| formula | method | remark | result |
|---|---|---|---|
| *CH$_{3}$CCH → *CH$_{3}$CC + *H over Mo(111) | harmonic transition-state theory on RPBE//rev-vdW-DF2 | - | log10 of the forward rate constant in s⁻¹ at 200 °C 8.5; log10 of the forward rate constant in s⁻¹ at 300 °C 9.4; log10 of the forward rate constant in s⁻¹ at 400 °C 10.0; log10 k$_{b}$ (s⁻¹ per site, unit coverages) at 300 °C 4.9; log10 of the reaction probability per incident gas molecule at 300 °C 0.0 |
| N–Si bond cleavage in adsorbed SiN on Ru(0001), leaving N* and Si* | harmonic transition-state theory on rev-vdW-DF2 | this method missed its lab check on barriers | log10 of the forward rate constant in s⁻¹ at 200 °C 9.0; log10 of the forward rate constant in s⁻¹ at 300 °C 9.6; log10 of the forward rate constant in s⁻¹ at 400 °C 10.1; log10 k$_{b}$ (s⁻¹ per site, unit coverages) at 300 °C 5.3 |